DFT results

[LAK on r²SCAN geometries] amorphous 2:1:2 indium-gallium-zinc oxide, O atom (bonded to 1 In and 3 Zn; 3.36 Å from the defect) at interstitial H (charge -1; as a hydroxyl; nearest metals Zn at 2.4 Å, Zn at 2.5 Å, In at 2.7 Å, In at 2.9 Å and In at 3.0 Å) (remark: such values missed their lab check; a learned potential made the glass; it may ionize in a larger cell; metals trap two of the electrons, and in HSE06 such forms are almost never as stable as charge +1; includes a lasting rearrangement of the glass): ¹⁷O C_Q = -2.75 MHz